solid Nd(C12H22NO2)3 (C12H22NO2 has SMILES CCC(C=C([O-])C(C)(C)C)=NCCOC) (molecular crystal, space group P1̄, Z = 2 in the primitive cell) was studied in rev-vdW-DF2, where its lowest optical phonon wavenumber at Γ equals 24 cm-1.